Computed values

| Compound | Symmetry | Functional | Result |
|---|---|---|---|
| KTlHgF6 | P312 | DFT-r2SCAN | nearest neighbours (Tl–F) 2.18 Å; nearest neighbours (Hg–F) 2.31 Å; nearest neighbours (K–F) 2.67 Å |
| Rb3Li2YF9 | P-3m1 | DFT-r2SCAN | nearest neighbours (Li–F) 1.96 Å; nearest neighbours (Y–F) 2.16 Å; nearest neighbours (Rb–F) 2.87 Å |
| BaSrPd | C2/m | r2SCAN+rVV10 | nearest neighbours (Sr–Pd) 3.04 Å; nearest neighbours (Ba–Pd) 3.11 Å |
| Ta4FeCo | I422 | DFT-r2SCAN | nearest neighbours (Fe–Co) 2.45 Å; nearest neighbours (Ta–Fe) 2.62 Å |
| C10H6Br2O2 | P2_1/c | r2SCAN+rVV10 | nearest neighbours (C–H) 1.08 Å; nearest neighbours (C–O) 1.24 Å; nearest neighbours (C–C) 1.35 Å; nearest neighbours (C–Br) 1.95 Å |
| BaNdFe2O5 | P4/mmm | r2SCAN+U | nearest neighbours (Fe–O) 2.01 Å; nearest neighbours (Nd–O) 2.49 Å; nearest neighbours (Ba–O) 2.81 Å |
| CaAg2Zn10 | Fmmm | DFT-r2SCAN | nearest neighbours (Zn–Zn) 2.55 Å; nearest neighbours (Ag–Zn) 2.64 Å; nearest neighbours (Ca–Zn) 3.16 Å |
| AgCuNiF6 | P-31c | r2SCAN+U | nearest neighbours (Cu–F) 1.93 Å; nearest neighbours (Ni–F) 2.01 Å; nearest neighbours (Ag–F) 2.34 Å |
| terbium | R-3m | DFT-r2SCAN | nearest neighbours (Tb–Tb) 3.55 Å |
| La3PdAg2In3 | P-62m | DFT-r2SCAN | nearest neighbours (Pd–In) 2.87 Å; nearest neighbours (Ag–In) 3.01 Å; nearest neighbours (La–Pd) 3.15 Å |
| Sc2Pt4GeSi | Amm2 | DFT-r2SCAN | nearest neighbours (Pt–Si) 2.44 Å; nearest neighbours (Pt–Ge) 2.49 Å; nearest neighbours (Sc–Ge) 2.80 Å; nearest neighbours (Sc–Si) 2.80 Å |
| Rb3CaPb2F9 | P-3m1 | DFT-r2SCAN | nearest neighbours (Ca–F) 2.22 Å; nearest neighbours (Pb–F) 2.40 Å; nearest neighbours (Rb–F) 3.29 Å |